Crystal & Symmetry & System & Method & Remark & Result \\
\hline
ordered Hg$_{0.5}$Zn$_{0.5}$F$_2$ & Cmmm & - & PBE0@PBE & - & computed smallest direct gap 4.354 eV \\
Tl3NS3 & R3m & - & PET-MAD-S 1.6 (machine-learned potential) & - & shear modulus (Hill average) 7.20 GPa; Young's modulus (Hill average) 19.36 GPa; elastic constant C11 38.42 GPa; elastic constant C12 18.73 GPa; elastic constant C13 8.74 GPa; elastic constant C33 38.60 GPa \\
Al$_2$As$_5$GaIn$_2$ & R3m & (11$\bar{2}$0) face, slab thickness = 8.3 Å & PBE+D3(BJ) & - & computed band gap 1.2 eV \\
rock-salt SeSn & - & (001) face, slab thickness = 8.9 Å & PBEsol & - & surface energy 0.3 J/m2 \\
PRu$_2$ & Fm$\bar{3}$m & (111) face, slab thickness = 9.5 Å & PBEsol & - & surface energy 2.1 J/m2 \\
InAl3As4 & Cm & (010) surface, 10.2 Å film & HSE06@PBE & - & computed band gap 2.0 eV \\
ordered CuIn$_{0.5}$Al$_{1.5}$ & Fmm2 & (110) face, slab thickness = 8.7 Å & PBE & doubtful & density of states within about 0.2 eV of the Fermi level 0.358 states/eV per atom \\
Sn2SSe3 & P21/m & sheet, 1 layer & PBE+D3(BJ) & - & formation energy -0.3 eV/atom \\